transition-state theory on r2SCAN+rVV10 run on amorphous HfO2 with 6.7 OH per nm², reaction O-H* + HfCp(OMe)3 → O-Hf(OMe)3* + CpH (HfCp(OMe)3 = (cyclopentadienyl)trimethoxohafnium) at a full inhibitor layer of aniline (bound by aniline + OH* → C6H6N* + H2O; 4.2 per nm²), less one molecule per cell,, 1.19 nm² cell, gas at 10 Pa (remark: not checked against measurements; a higher saddle may lie on the way; one patch of a glass that a learned potential made; the top may be a constrained point on the way into the layer; with estimated vibrations) finished: common logarithm of the net per-site reaction rate in s⁻¹ at 150 °C, competition from other reactions ignored = -5.4, common logarithm of the net per-site reaction rate in s⁻¹ at 250 °C, competition from other reactions ignored = -6.1, common logarithm of the net per-site reaction rate in s⁻¹ at 350 °C, competition from other reactions ignored = -6.6